interfacial N dangling bond backed by two Si and one Ga, with F added, in Si3N4 on the polar faces of GaN, depth 1.1 Å in a-Si3N4 from interface 1 with the Ga face (0001) of GaN / r2SCAN (remark: one site in one model; one charge is only metastable; the glass itself may hold the carrier; a lower structure may be missing; the passivant doesn't stay bonded at the defect; the defect moves or rebonds away from this site; a nearby site is lower; a lower state of another sort isn't counted; the same calculation in HSE06 missed its lab check) / (0/-1) charge transition level above the VBM of GaN -0.14 eV
an N dangling bond (backed by three Ga) with added F near the interface of SiO2 on the polar faces of GaN, 1.1 Å into the GaN from interface 2, the N face, (000-1), of GaN against SiO2 / TASK (remark: one site in one model; a lower structure may be missing; the passivant doesn't stay bonded at the defect; the defect moves or rebonds away from this site; the same calculation in HSE06 missed its lab check) / (-1/-2) charge transition level above the VBM of GaN 1.74 eV
V_O carrying 2 extra H atoms near the HfO2/GaN(0001) heterointerface, depth 0.8 Å in a-HfO2 from interface 1 with the Ga face (0001) of GaN / HSE06 (remark: one site in one model; includes a wider rearrangement of the stack; this method missed its lab check) / (+2/0) charge transition level above the VBM of GaN 2.61 eV
H_i near the Al2SiO5/GaN(0001) interface, interface 2: amorphous Al2SiO5 on the (000-1) N-terminated face of GaN, site 2.3 Å into the Al2SiO5, bonded to 2 O at q = +1, to 1 Al at q = -1 / r2SCAN (remark: one site in one model; a metastable level in HSE06; the H stays a proton, with its electrons on the stack's own atoms; the same calculation in HSE06 missed its lab check) / (0/-1) charge transition level above the VBM of GaN 0.51 eV
an N vacancy with added H near the interface of pseudomorphic Al0.25Ga0.75N on GaN(0001), 1.6 Å into the Al0.25Ga0.75N from interface 2, the N face, (000-1), of GaN against Al0.25Ga0.75N / HSE06 (remark: one site in one model; a metastable level; this method missed its lab check) / (+1/0) charge transition level above the VBM of GaN 2.03 eV
V_O–N complex near the Al2O3/GaN(0001) interface, depth 1.1 Å in a-Al2O3 from interface 2 with the N face (000-1) of GaN / TASK (remark: one site in one model; one charge is only metastable; the same calculation in HSE06 missed its lab check) / (+1/0) charge transition level above the VBM of GaN -0.16 eV